Relaxed structures from a DFT study of these cases:
- HfCl4 adsorbed on Si(100)-(2×1), with one NH2 and one H on each dimer, and every NH2 on the same side of the row
- the reaction N-H* + HfCl4 → N-HfCl3* + HCl on Si(100)-(2×1), with one NH2 and one H on each dimer, and every NH2 on the same side of the row
- the reaction Si-H* + HfCl4 → Si-HfCl3* + HCl on Si(100)-(2×1), with one NH2 and one H on each dimer, and every NH2 on the same side of the row

They can include metastable forms and reference structures, such as a clean host or a free molecule. Learned potentials proposed many of the starting structures, and made any amorphous part.

A slab (Cl4H28HfN4Si56), relaxed in r2SCAN+rVV10 with the first 32 atoms held:
93
Lattice="10.8715 0 0 0 10.8715 0 0 0 30" pbc="T T F"
H 0.806 0.806 6.006
H 6.239 0.804 6
H 1.912 1.912 6.006
H 7.35 1.914 6
H 3.524 3.524 6.006
H 8.957 3.522 6
H 4.63 4.63 6.006
H 10.068 4.632 6
H 0.804 6.239 6
H 6.242 6.242 6.006
H 7.348 7.348 6.006
H 1.914 7.35 6
H 3.522 8.957 6
H 8.959 8.959 6.006
H 4.632 10.068 6
H 10.066 10.066 6.006
Si 0 0 6.928
Si 5.436 0 6.928
Si 2.718 2.718 6.928
Si 8.154 2.718 6.928
Si 0 5.436 6.928
Si 5.436 5.436 6.928
Si 2.718 8.154 6.928
Si 8.154 8.154 6.928
Si 4.077 1.359 8.287
Si 9.513 1.359 8.287
Si 1.359 4.077 8.287
Si 6.795 4.077 8.287
Si 4.077 6.795 8.287
Si 9.513 6.795 8.287
Si 1.359 9.513 8.287
Si 6.795 9.513 8.287
Si 8.133 0.024 9.641
Si 5.461 2.695 9.644
Si 10.849 2.739 9.641
Si 8.177 5.411 9.644
Si 2.697 5.463 9.642
Si 0.024 8.136 9.646
Si 5.408 8.175 9.642
Si 2.736 10.848 9.647
Si 1.347 1.353 10.923
Si 4.081 4.084 10.915
Si 6.788 6.791 10.915
Si 9.519 9.526 10.923
Si 6.798 1.356 11.08
Si 9.517 4.073 11.08
Si 1.37 6.805 11.082
Si 4.067 9.502 11.082
Si 2.717 2.719 12.215
Si 5.44 5.432 12.25
Si 8.153 8.155 12.214
Si -0.001 0.001 12.268
Si 8.172 2.7 12.479
Si 0.016 5.439 12.464
Si 2.716 8.156 12.512
Si 5.433 10.856 12.464
Si 3.998 1.423 13.686
Si 1.442 4.006 13.714
Si 6.742 4.13 13.716
Si 9.448 6.874 13.685
Si 6.867 9.43 13.713
Si 9.584 1.288 13.767
Si 4.156 6.716 13.758
Si 1.283 9.588 13.769
Si 2.217 0.534 14.942
Si 4.963 3.173 14.918
Si 3.271 4.882 14.941
Si 7.7 5.91 14.918
Si 5.99 7.603 14.94
Si 10.338 8.655 14.941
Si 0.525 2.241 14.979
Si 8.631 10.347 14.979
H 5.305 2.74 16.304
H 8.134 5.568 16.303
H 10.619 8.257 16.35
H 2.615 0.252 16.351
N 0.316 2.738 16.631
N 8.135 10.554 16.632
N 2.887 5.255 16.664
H 1.94 5.623 16.74
N 5.614 7.99 16.661
H 5.24 8.935 16.733
Cl 2.601 8.268 16.768
H 7.447 0.388 16.856
H 10.483 3.427 16.856
H 2.876 4.391 17.205
H 6.478 8.009 17.202
H 0.348 2.036 17.357
H 8.837 10.522 17.357
Cl 5.729 5.15 18.028
Hf 4.043 6.831 18.072
Cl 2.485 5.961 19.624
Cl 4.907 8.394 19.622

A slab (Cl4H28HfN4Si56), relaxed in r2SCAN+rVV10 with the first 32 atoms held:
93
Lattice="10.8715 0 0 0 10.8715 0 0 0 30" pbc="T T F"
H 0.806 0.806 6.006
H 6.239 0.804 6
H 1.912 1.912 6.006
H 7.35 1.914 6
H 3.524 3.524 6.006
H 8.957 3.522 6
H 4.63 4.63 6.006
H 10.068 4.632 6
H 0.804 6.239 6
H 6.242 6.242 6.006
H 7.348 7.348 6.006
H 1.914 7.35 6
H 3.522 8.957 6
H 8.959 8.959 6.006
H 4.632 10.068 6
H 10.066 10.066 6.006
Si 0 0 6.928
Si 5.436 0 6.928
Si 2.718 2.718 6.928
Si 8.154 2.718 6.928
Si 0 5.436 6.928
Si 5.436 5.436 6.928
Si 2.718 8.154 6.928
Si 8.154 8.154 6.928
Si 4.077 1.359 8.287
Si 9.513 1.359 8.287
Si 1.359 4.077 8.287
Si 6.795 4.077 8.287
Si 4.077 6.795 8.287
Si 9.513 6.795 8.287
Si 1.359 9.513 8.287
Si 6.795 9.513 8.287
Si 8.127 0.021 9.644
Si 5.457 2.693 9.646
Si 10.851 2.741 9.642
Si 8.178 5.412 9.644
Si 2.695 5.457 9.641
Si 0.021 8.133 9.646
Si 5.415 8.182 9.642
Si 2.74 10.853 9.646
Si 1.363 1.369 10.924
Si 4.068 4.071 10.918
Si 6.799 6.802 10.915
Si 9.508 9.514 10.923
Si 6.788 1.349 11.086
Si 9.51 4.068 11.08
Si 1.363 6.794 11.078
Si 4.089 9.524 11.082
Si 10.867 0.01 12.23
Si 5.436 5.435 12.214
Si 2.725 2.714 12.258
Si 8.157 8.15 12.251
Si 5.435 0.003 12.513
Si 8.153 2.698 12.477
Si 0.012 5.419 12.469
Si 2.734 8.159 12.463
Si 9.594 1.288 13.745
Si 1.439 4.014 13.738
Si 6.711 4.139 13.689
Si 4.161 6.724 13.708
Si 9.457 6.843 13.715
Si 1.299 9.594 13.69
Si 4.004 1.438 13.77
Si 6.873 9.434 13.76
Si 2.187 0.503 14.945
Si 4.926 3.259 14.947
Si 7.677 5.887 14.92
Si 5.985 7.599 14.939
Si 10.42 8.621 14.912
Si 8.711 10.313 14.939
Si 0.517 2.232 14.987
Si 3.234 4.967 14.972
H 8.021 5.453 16.304
H 10.841 8.284 16.304
H 2.473 0.105 16.354
H 5.324 2.976 16.355
N 0.262 2.685 16.635
N 2.997 5.486 16.614
N 5.58 7.977 16.658
H 4.642 8.371 16.713
N 8.353 10.663 16.676
Cl 5.344 0.126 16.763
H 8.035 0.751 16.798
H 2.377 6.269 16.777
H 10.534 3.459 16.882
H 5.532 7.111 17.195
H 9.203 10.578 17.231
H 2.802 4.768 17.3
H 0.306 2.007 17.38
Cl 8.41 7.832 18.04
Hf 6.741 9.531 18.075
Cl 7.647 0.205 19.626
Cl 5.161 8.701 19.621

A slab (Cl4H28HfN4Si56), relaxed in r2SCAN+rVV10 with the first 32 atoms held:
93
Lattice="10.8715 0 0 0 10.8715 0 0 0 30" pbc="T T F"
H 0.806 0.806 6.006
H 6.239 0.804 6
H 1.912 1.912 6.006
H 7.35 1.914 6
H 3.524 3.524 6.006
H 8.957 3.522 6
H 4.63 4.63 6.006
H 10.068 4.632 6
H 0.804 6.239 6
H 6.242 6.242 6.006
H 7.348 7.348 6.006
H 1.914 7.35 6
H 3.522 8.957 6
H 8.959 8.959 6.006
H 4.632 10.068 6
H 10.066 10.066 6.006
Si 0 0 6.928
Si 5.436 0 6.928
Si 2.718 2.718 6.928
Si 8.154 2.718 6.928
Si 0 5.436 6.928
Si 5.436 5.436 6.928
Si 2.718 8.154 6.928
Si 8.154 8.154 6.928
Si 4.077 1.359 8.287
Si 9.513 1.359 8.287
Si 1.359 4.077 8.287
Si 6.795 4.077 8.287
Si 4.077 6.795 8.287
Si 9.513 6.795 8.287
Si 1.359 9.513 8.287
Si 6.795 9.513 8.287
Si 8.127 0.021 9.644
Si 5.457 2.693 9.646
Si 10.851 2.741 9.642
Si 8.178 5.412 9.644
Si 2.695 5.457 9.641
Si 0.021 8.133 9.646
Si 5.415 8.182 9.642
Si 2.741 10.853 9.646
Si 1.363 1.369 10.923
Si 4.069 4.071 10.918
Si 6.799 6.802 10.915
Si 9.508 9.514 10.923
Si 6.788 1.348 11.086
Si 9.51 4.068 11.079
Si 1.363 6.794 11.078
Si 4.089 9.524 11.082
Si 10.867 0.01 12.23
Si 5.437 5.436 12.215
Si 2.725 2.713 12.256
Si 8.157 8.15 12.251
Si 5.435 0.003 12.513
Si 8.153 2.697 12.477
Si 0.011 5.419 12.467
Si 2.734 8.159 12.464
Si 9.594 1.289 13.746
Si 1.439 4.014 13.735
Si 6.712 4.139 13.69
Si 4.161 6.725 13.71
Si 9.457 6.843 13.715
Si 1.299 9.594 13.69
Si 4.004 1.437 13.77
Si 6.873 9.433 13.761
Si 2.187 0.504 14.945
Si 4.925 3.259 14.948
Si 7.678 5.887 14.921
Si 5.986 7.598 14.941
Si 10.42 8.621 14.912
Si 8.712 10.314 14.94
Si 0.517 2.233 14.986
Si 3.232 4.966 14.972
H 8.021 5.454 16.306
H 10.843 8.281 16.303
H 2.471 0.109 16.355
H 5.322 2.975 16.355
N 0.266 2.694 16.634
N 2.988 5.484 16.612
Cl 5.344 0.122 16.75
N 5.583 7.972 16.662
H 4.641 8.354 16.724
N 8.354 10.663 16.676
H 8.037 0.752 16.798
H 2.374 6.273 16.77
H 10.533 3.466 16.873
H 5.551 7.106 17.201
H 9.203 10.576 17.232
H 2.775 4.766 17.293
H 0.292 2.012 17.377
Cl 8.409 7.838 18.047
Hf 6.737 9.534 18.075
Cl 7.636 0.215 19.623
Cl 5.153 8.705 19.617

A slab (Cl4H28HfN4Si56), relaxed in r2SCAN+rVV10 with the first 32 atoms held:
93
Lattice="10.8715 0 0 0 10.8715 0 0 0 30" pbc="T T F"
H 0.806 0.806 6.006
H 6.239 0.804 6
H 1.912 1.912 6.006
H 7.35 1.914 6
H 3.524 3.524 6.006
H 8.957 3.522 6
H 4.63 4.63 6.006
H 10.068 4.632 6
H 0.804 6.239 6
H 6.242 6.242 6.006
H 7.348 7.348 6.006
H 1.914 7.35 6
H 3.522 8.957 6
H 8.959 8.959 6.006
H 4.632 10.068 6
H 10.066 10.066 6.006
Si 0 0 6.928
Si 5.436 0 6.928
Si 2.718 2.718 6.928
Si 8.154 2.718 6.928
Si 0 5.436 6.928
Si 5.436 5.436 6.928
Si 2.718 8.154 6.928
Si 8.154 8.154 6.928
Si 4.077 1.359 8.287
Si 9.513 1.359 8.287
Si 1.359 4.077 8.287
Si 6.795 4.077 8.287
Si 4.077 6.795 8.287
Si 9.513 6.795 8.287
Si 1.359 9.513 8.287
Si 6.795 9.513 8.287
Si 8.126 0.021 9.642
Si 5.453 2.695 9.647
Si 10.851 2.742 9.642
Si 8.179 5.413 9.644
Si 2.695 5.456 9.642
Si 0.023 8.128 9.644
Si 5.415 8.181 9.642
Si 2.741 10.854 9.646
Si 1.366 1.372 10.923
Si 4.065 4.071 10.925
Si 6.799 6.802 10.916
Si 9.506 9.508 10.915
Si 6.785 1.349 11.082
Si 9.516 4.074 11.081
Si 1.363 6.791 11.081
Si 4.088 9.523 11.082
Si -0.001 0 12.214
Si 5.436 5.438 12.217
Si 2.717 2.72 12.27
Si 8.158 8.149 12.251
Si 5.434 0.003 12.511
Si 8.15 2.704 12.465
Si 0.018 5.417 12.482
Si 2.734 8.156 12.464
Si 9.584 1.275 13.711
Si 6.717 4.143 13.69
Si 4.16 6.725 13.715
Si 9.459 6.848 13.719
Si 1.295 9.591 13.686
Si 4.003 1.435 13.769
Si 1.43 4.005 13.77
Si 6.874 9.434 13.758
Si 2.185 0.5 14.94
Si 4.934 3.254 14.943
Si 7.679 5.893 14.924
Si 5.986 7.604 14.943
Si 10.417 8.628 14.919
Si 8.707 10.321 14.94
Si 0.477 2.188 14.978
Si 3.242 4.96 14.98
H 8.021 5.462 16.31
H 10.851 8.287 16.305
H 2.463 0.103 16.35
H 5.329 2.976 16.353
N 10.845 2.381 16.63
N 3.035 5.455 16.633
Cl 5.323 0.128 16.747
H 7.972 0.79 16.734
N 5.597 7.987 16.662
H 4.653 8.363 16.729
N 8.333 10.712 16.661
H 10.124 3.054 16.85
H 2.334 6.148 16.859
H 5.575 7.126 17.209
H 9.197 10.718 17.203
H 0.675 2.386 17.356
H 3.063 4.752 17.357
Cl 8.434 7.888 18.039
Hf 6.75 9.568 18.07
Cl 7.609 0.272 19.612
Cl 5.182 8.708 19.618

A slab (Cl4H28HfN4Si56), relaxed in r2SCAN+rVV10 with the first 32 atoms held:
93
Lattice="10.8715 0 0 0 10.8715 0 0 0 30" pbc="T T F"
H 0.806 0.806 6.006
H 6.239 0.804 6
H 1.912 1.912 6.006
H 7.35 1.914 6
H 3.524 3.524 6.006
H 8.957 3.522 6
H 4.63 4.63 6.006
H 10.068 4.632 6
H 0.804 6.239 6
H 6.242 6.242 6.006
H 7.348 7.348 6.006
H 1.914 7.35 6
H 3.522 8.957 6
H 8.959 8.959 6.006
H 4.632 10.068 6
H 10.066 10.066 6.006
Si 0 0 6.928
Si 5.436 0 6.928
Si 2.718 2.718 6.928
Si 8.154 2.718 6.928
Si 0 5.436 6.928
Si 5.436 5.436 6.928
Si 2.718 8.154 6.928
Si 8.154 8.154 6.928
Si 4.077 1.359 8.287
Si 9.513 1.359 8.287
Si 1.359 4.077 8.287
Si 6.795 4.077 8.287
Si 4.077 6.795 8.287
Si 9.513 6.795 8.287
Si 1.359 9.513 8.287
Si 6.795 9.513 8.287
Si 8.133 0.023 9.642
Si 5.46 2.694 9.644
Si 10.848 2.739 9.641
Si 8.175 5.415 9.645
Si 2.697 5.463 9.642
Si 0.023 8.135 9.646
Si 5.409 8.175 9.643
Si 2.74 10.846 9.646
Si 1.35 1.353 10.918
Si 4.081 4.083 10.915
Si 6.79 6.797 10.923
Si 9.516 9.522 10.924
Si 6.793 1.35 11.08
Si 9.516 4.076 11.078
Si 1.371 6.806 11.082
Si 4.071 9.502 11.086
Si 2.719 2.717 12.214
Si 8.149 8.164 12.231
Si 5.44 5.431 12.25
Si 0.007 10.867 12.257
Si 8.165 2.702 12.468
Si 0.016 5.441 12.463
Si 2.717 8.157 12.512
Si 5.436 10.851 12.477
Si 9.593 1.296 13.737
Si 3.994 1.42 13.69
Si 1.443 4.006 13.709
Si 6.739 4.125 13.715
Si 9.452 6.876 13.69
Si 6.876 9.442 13.746
Si 4.156 6.716 13.76
Si 1.286 9.591 13.77
Si 2.208 0.539 14.948
Si 4.959 3.169 14.92
Si 3.268 4.88 14.938
Si 7.7 5.904 14.912
Si 5.993 7.596 14.94
Si 10.342 8.656 14.945
Si 0.516 2.249 14.973
Si 8.672 10.386 14.987
H 5.303 2.736 16.305
H 8.118 5.571 16.307
H 2.604 0.255 16.356
H 10.629 8.258 16.354
N 0.277 2.769 16.613
N 8.419 10.842 16.636
N 2.863 5.256 16.657
H 1.927 5.653 16.712
N 5.638 7.939 16.678
H 10.537 3.559 16.773
Cl 2.632 8.278 16.76
H 5.32 8.898 16.804
H 7.817 0.742 16.882
H 2.813 4.389 17.192
H 6.489 7.852 17.231
H 0.074 2.054 17.3
H 8.458 10.162 17.379
Cl 5.693 5.11 18.045
Hf 4.024 6.808 18.076
Cl 2.442 5.981 19.62
Cl 4.935 8.352 19.626

A slab (Cl4H28HfN4Si56), relaxed in r2SCAN+rVV10 with the first 32 atoms held:
93
Lattice="10.8715 0 0 0 10.8715 0 0 0 30" pbc="T T F"
H 0.806 0.806 6.006
H 6.239 0.804 6
H 1.912 1.912 6.006
H 7.35 1.914 6
H 3.524 3.524 6.006
H 8.957 3.522 6
H 4.63 4.63 6.006
H 10.068 4.632 6
H 0.804 6.239 6
H 6.242 6.242 6.006
H 7.348 7.348 6.006
H 1.914 7.35 6
H 3.522 8.957 6
H 8.959 8.959 6.006
H 4.632 10.068 6
H 10.066 10.066 6.006
Si 0 0 6.928
Si 5.436 0 6.928
Si 2.718 2.718 6.928
Si 8.154 2.718 6.928
Si 0 5.436 6.928
Si 5.436 5.436 6.928
Si 2.718 8.154 6.928
Si 8.154 8.154 6.928
Si 4.077 1.359 8.287
Si 9.513 1.359 8.287
Si 1.359 4.077 8.287
Si 6.795 4.077 8.287
Si 4.077 6.795 8.287
Si 9.513 6.795 8.287
Si 1.359 9.513 8.287
Si 6.795 9.513 8.287
Si 8.132 0.023 9.641
Si 5.455 2.696 9.645
Si 10.849 2.74 9.64
Si 8.175 5.418 9.645
Si 2.697 5.463 9.644
Si 0.025 8.13 9.645
Si 5.409 8.175 9.644
Si 2.742 10.847 9.644
Si 1.357 1.357 10.915
Si 4.076 4.082 10.923
Si 6.789 6.798 10.924
Si 9.516 9.516 10.916
Si 6.788 1.351 11.078
Si 9.521 4.083 11.075
Si 1.371 6.802 11.086
Si 4.069 9.501 11.085
Si 2.71 2.721 12.231
Si 8.154 8.16 12.232
Si 0.021 10.855 12.236
Si 5.441 5.43 12.252
Si 8.163 2.711 12.454
Si 0.019 5.438 12.474
Si 2.718 8.156 12.513
Si 5.427 10.855 12.476
Si 9.591 1.284 13.685
Si 3.991 1.421 13.699
Si 1.43 3.999 13.742
Si 6.743 4.125 13.716
Si 9.459 6.88 13.695
Si 6.868 9.44 13.737
Si 4.156 6.715 13.759
Si 1.278 9.582 13.769
Si 2.202 0.532 14.947
Si 4.969 3.166 14.923
Si 3.278 4.875 14.937
Si 7.707 5.903 14.912
Si 5.995 7.593 14.937
Si 10.319 8.679 14.944
Si 0.474 2.204 14.968
Si 8.634 10.421 14.956
H 5.301 2.756 16.317
H 8.121 5.565 16.306
H 2.588 0.252 16.36
H 10.616 8.282 16.35
N 8.168 0.187 16.494
N 10.831 2.461 16.611
N 2.915 5.23 16.675
N 5.64 7.959 16.673
Cl 2.62 8.249 16.716
H 10.16 3.189 16.815
H 1.952 5.543 16.788
H 5.313 8.917 16.787
H 8.839 0.804 16.937
H 3 4.378 17.226
H 6.488 7.875 17.232
H 7.723 10.474 17.187
H 0.629 2.382 17.362
Cl 5.717 5.162 18.086
Hf 4.027 6.841 18.072
Cl 2.446 5.986 19.612
Cl 4.876 8.432 19.607

A slab (H28N4Si56), relaxed in r2SCAN+rVV10 with the first 32 atoms held:
88
Lattice="10.8715 0 0 0 10.8715 0 0 0 30" pbc="T T F"
H 0.806 0.806 6.006
H 6.239 0.804 6
H 1.912 1.912 6.006
H 7.35 1.914 6
H 3.524 3.524 6.006
H 8.957 3.522 6
H 4.63 4.63 6.006
H 10.068 4.632 6
H 0.804 6.239 6
H 6.242 6.242 6.006
H 7.348 7.348 6.006
H 1.914 7.35 6
H 3.522 8.957 6
H 8.959 8.959 6.006
H 4.632 10.068 6
H 10.066 10.066 6.006
Si 0 0 6.928
Si 5.436 0 6.928
Si 2.718 2.718 6.928
Si 8.154 2.718 6.928
Si 0 5.436 6.928
Si 5.436 5.436 6.928
Si 2.718 8.154 6.928
Si 8.154 8.154 6.928
Si 4.077 1.359 8.287
Si 9.513 1.359 8.287
Si 1.359 4.077 8.287
Si 6.795 4.077 8.287
Si 4.077 6.795 8.287
Si 9.513 6.795 8.287
Si 1.359 9.513 8.287
Si 6.795 9.513 8.287
Si 8.131 0.023 9.644
Si 5.46 2.695 9.642
Si 10.848 2.741 9.645
Si 8.178 5.41 9.642
Si 2.696 5.459 9.643
Si 0.022 8.134 9.644
Si 5.412 8.177 9.644
Si 2.737 10.85 9.644
Si 1.355 1.358 10.925
Si 4.079 4.077 10.917
Si 6.796 6.792 10.916
Si 9.515 9.518 10.923
Si 6.798 1.362 11.082
Si 9.51 4.073 11.084
Si 1.358 6.797 11.079
Si 4.075 9.515 11.081
Si 2.725 2.713 12.233
Si 5.444 5.429 12.236
Si 8.162 8.145 12.231
Si 10.867 0.005 12.253
Si 5.439 0 12.476
Si 8.162 2.706 12.49
Si 0.007 5.43 12.473
Si 2.719 8.152 12.481
Si 4.01 1.431 13.728
Si 1.449 4.01 13.715
Si 6.728 4.144 13.725
Si 4.16 6.723 13.717
Si 9.443 6.855 13.721
Si 6.869 9.431 13.708
Si 1.29 9.586 13.731
Si 9.59 1.286 13.763
Si 2.217 0.507 14.944
Si 4.926 3.231 14.94
Si 7.637 5.951 14.928
Si 10.364 8.652 14.934
Si 0.534 2.236 14.967
Si 3.23 4.955 14.964
Si 5.922 7.675 14.96
Si 8.64 10.341 14.968
H 2.583 0.141 16.349
H 5.303 2.852 16.34
H 8.021 5.573 16.328
H 10.733 8.28 16.34
N 5.402 8.218 16.52
N 0.292 2.761 16.618
N 2.904 5.478 16.597
N 8.111 10.575 16.62
H 2.397 6.35 16.68
H 7.388 0.396 16.771
H 10.522 3.531 16.757
H 4.93 7.544 17.109
H 6.072 8.759 17.052
H 2.46 4.787 17.192
H 0.109 2.048 17.311
H 8.825 10.681 17.327

A slab (Cl3H27HfN4Si56), relaxed in r2SCAN+rVV10 with the first 32 atoms held:
91
Lattice="10.8715 0 0 0 10.8715 0 0 0 30" pbc="T T F"
H 0.806 0.806 6.006
H 6.239 0.804 6
H 1.912 1.912 6.006
H 7.35 1.914 6
H 3.524 3.524 6.006
H 8.957 3.522 6
H 4.63 4.63 6.006
H 10.068 4.632 6
H 0.804 6.239 6
H 6.242 6.242 6.006
H 7.348 7.348 6.006
H 1.914 7.35 6
H 3.522 8.957 6
H 8.959 8.959 6.006
H 4.632 10.068 6
H 10.066 10.066 6.006
Si 0 0 6.928
Si 5.436 0 6.928
Si 2.718 2.718 6.928
Si 8.154 2.718 6.928
Si 0 5.436 6.928
Si 5.436 5.436 6.928
Si 2.718 8.154 6.928
Si 8.154 8.154 6.928
Si 4.077 1.359 8.287
Si 9.513 1.359 8.287
Si 1.359 4.077 8.287
Si 6.795 4.077 8.287
Si 4.077 6.795 8.287
Si 9.513 6.795 8.287
Si 1.359 9.513 8.287
Si 6.795 9.513 8.287
Si 8.132 0.023 9.643
Si 5.457 2.695 9.643
Si 10.85 2.74 9.645
Si 8.178 5.414 9.644
Si 2.694 5.461 9.643
Si 0.023 8.129 9.642
Si 5.411 8.178 9.644
Si 2.74 10.851 9.646
Si 1.361 1.362 10.926
Si 4.077 4.08 10.917
Si 6.794 6.796 10.916
Si 9.512 9.509 10.917
Si 6.793 1.358 11.08
Si 9.517 4.078 11.083
Si 1.358 6.795 11.083
Si 4.075 9.513 11.084
Si 2.719 2.729 12.241
Si 5.442 5.433 12.232
Si 8.151 8.153 12.235
Si 0.007 10.857 12.236
Si 8.158 2.714 12.475
Si 0.008 5.431 12.486
Si 2.723 8.146 12.484
Si 5.443 10.864 12.482
Si 9.588 1.273 13.713
Si 4.015 1.441 13.715
Si 1.456 4.023 13.749
Si 6.728 4.148 13.721
Si 4.17 6.726 13.722
Si 9.437 6.866 13.716
Si 6.885 9.446 13.736
Si 1.284 9.571 13.737
Si 2.224 0.509 14.921
Si 0.505 2.212 14.933
Si 4.939 3.224 14.944
Si 7.644 5.944 14.936
Si 10.355 8.647 14.95
Si 3.261 4.959 14.991
Si 5.949 7.671 14.975
Si 8.67 10.385 14.992
H 2.619 0.169 16.325
H 5.331 2.836 16.335
H 8.033 5.559 16.331
H 10.73 8.217 16.33
N 8.355 0.029 16.623
N 0.059 2.587 16.589
N 3.029 5.474 16.633
N 5.625 8.158 16.61
H 7.768 0.845 16.741
H 10.224 3.318 16.659
H 5.214 9.071 16.748
H 2.429 6.271 16.797
H 5.152 7.482 17.197
H 2.856 4.762 17.331
H 8.068 10.185 17.28
Hf 0.636 1.748 18.293
Cl 0.576 10.291 18.382
Cl 2.823 2.486 18.676
Cl 10.114 2.663 19.894

A slab (Cl3H27HfN4Si56), relaxed in r2SCAN+rVV10 with the first 32 atoms held:
91
Lattice="10.8715 0 0 0 10.8715 0 0 0 30" pbc="T T F"
H 0.806 0.806 6.006
H 6.239 0.804 6
H 1.912 1.912 6.006
H 7.35 1.914 6
H 3.524 3.524 6.006
H 8.957 3.522 6
H 4.63 4.63 6.006
H 10.068 4.632 6
H 0.804 6.239 6
H 6.242 6.242 6.006
H 7.348 7.348 6.006
H 1.914 7.35 6
H 3.522 8.957 6
H 8.959 8.959 6.006
H 4.632 10.068 6
H 10.066 10.066 6.006
Si 0 0 6.928
Si 5.436 0 6.928
Si 2.718 2.718 6.928
Si 8.154 2.718 6.928
Si 0 5.436 6.928
Si 5.436 5.436 6.928
Si 2.718 8.154 6.928
Si 8.154 8.154 6.928
Si 4.077 1.359 8.287
Si 9.513 1.359 8.287
Si 1.359 4.077 8.287
Si 6.795 4.077 8.287
Si 4.077 6.795 8.287
Si 9.513 6.795 8.287
Si 1.359 9.513 8.287
Si 6.795 9.513 8.287
Si 8.127 0.02 9.646
Si 5.473 2.671 9.645
Si 10.852 2.737 9.644
Si 8.17 5.421 9.637
Si 2.704 5.454 9.634
Si 5.407 8.196 9.648
Si 2.744 10.848 9.641
Si 0.006 8.145 9.653
Si 1.362 1.346 10.919
Si 4.082 4.054 10.896
Si 6.799 6.819 10.909
Si 9.491 9.525 10.952
Si 6.789 1.319 11.11
Si 9.491 4.066 11.063
Si 1.377 6.811 11.053
Si 4.094 9.553 11.105
Si 2.762 2.671 12.226
Si 5.462 5.408 12.178
Si -0.001 0.01 12.258
Si 8.114 8.176 12.284
Si 0.006 5.44 12.401
Si 8.153 2.684 12.475
Si 2.723 8.187 12.461
Si 5.44 10.868 12.594
Si 1.394 3.964 13.604
Si 4.155 6.705 13.629
Si 6.697 4.108 13.678
Si 9.499 6.882 13.66
Si 1.312 9.617 13.742
Si 9.581 1.28 13.766
Si 4.045 1.515 13.837
Si 6.838 9.389 13.901
Si 3.221 4.876 14.73
Si 7.776 5.836 14.818
Si 10.403 8.643 14.936
Si 2.22 0.547 14.979
Si 0.516 2.26 14.969
Si 5.967 7.382 14.96
Si 8.702 10.355 15.036
Si 4.994 3.312 15.118
H 8.173 5.488 16.214
H 10.782 8.218 16.323
H 2.529 0.151 16.389
N 2.77 5.274 16.458
N 0.309 2.924 16.576
H 2.409 6.21 16.617
H 10.387 3.543 16.7
N 5.415 7.033 16.667
N 8.536 10.859 16.687
H 2.038 4.623 16.769
H 7.96 0.791 16.898
H 4.651 7.625 16.988
H 0.309 2.256 17.338
H 6.164 7.175 17.345
H 8.432 10.161 17.409
Hf 4.65 4.73 17.654
Cl 6.875 4.493 18.397
Cl 3.616 2.822 18.502
Cl 3.852 6.285 19.275

A slab (Cl3H27HfN4Si56), relaxed in r2SCAN+rVV10 with the first 32 atoms held:
91
Lattice="10.8715 0 0 0 10.8715 0 0 0 30" pbc="T T F"
H 0.806 0.806 6.006
H 6.239 0.804 6
H 1.912 1.912 6.006
H 7.35 1.914 6
H 3.524 3.524 6.006
H 8.957 3.522 6
H 4.63 4.63 6.006
H 10.068 4.632 6
H 0.804 6.239 6
H 6.242 6.242 6.006
H 7.348 7.348 6.006
H 1.914 7.35 6
H 3.522 8.957 6
H 8.959 8.959 6.006
H 4.632 10.068 6
H 10.066 10.066 6.006
Si 0 0 6.928
Si 5.436 0 6.928
Si 2.718 2.718 6.928
Si 8.154 2.718 6.928
Si 0 5.436 6.928
Si 5.436 5.436 6.928
Si 2.718 8.154 6.928
Si 8.154 8.154 6.928
Si 4.077 1.359 8.287
Si 9.513 1.359 8.287
Si 1.359 4.077 8.287
Si 6.795 4.077 8.287
Si 4.077 6.795 8.287
Si 9.513 6.795 8.287
Si 1.359 9.513 8.287
Si 6.795 9.513 8.287
Si 8.131 0.025 9.644
Si 5.462 2.701 9.647
Si 10.846 2.741 9.638
Si 8.166 5.415 9.645
Si 2.699 5.457 9.648
Si 0.028 8.134 9.643
Si 5.411 8.178 9.642
Si 2.741 10.84 9.64
Si 1.352 1.347 10.903
Si 4.09 4.087 10.932
Si 6.784 6.797 10.926
Si 9.518 9.517 10.916
Si 6.797 1.363 11.086
Si 9.506 4.074 11.073
Si 1.368 6.801 11.083
Si 4.074 9.505 11.085
Si 10.869 0.006 12.242
Si 2.735 2.686 12.204
Si 8.168 8.146 12.222
Si 5.431 5.452 12.278
Si 8.166 2.715 12.489
Si 10.866 5.438 12.456
Si 2.727 8.145 12.504
Si 5.445 10.858 12.472
Si 1.425 3.975 13.649
Si 4.007 1.414 13.715
Si 6.741 4.158 13.731
Si 9.447 6.864 13.721
Si 6.902 9.446 13.697
Si 1.282 9.586 13.72
Si 9.595 1.29 13.753
Si 4.164 6.747 13.811
Si 3.261 4.819 14.846
Si 2.215 0.498 14.94
Si 4.984 3.172 14.941
Si 10.366 8.655 14.934
Si 0.534 2.235 14.96
Si 7.662 5.947 14.958
Si 5.997 7.707 14.998
Si 8.67 10.374 14.983
H 2.59 0.107 16.334
H 10.751 8.27 16.328
H 8.059 5.566 16.35
N 0.304 2.856 16.587
N 2.877 4.794 16.649
N 5.796 8.341 16.596
N 8.369 10.823 16.623
H 10.378 3.474 16.702
H 5.362 9.248 16.693
H 7.935 0.846 16.814
H 2.013 4.249 16.791
H 2.738 5.702 17.083
H 7.961 10.116 17.222
H 0.262 2.158 17.321
H 5.517 7.726 17.348
Hf 4.674 3.617 17.587
Cl 6.771 2.663 18.117
Cl 3.211 2.132 18.604
Cl 5.162 5.701 18.593
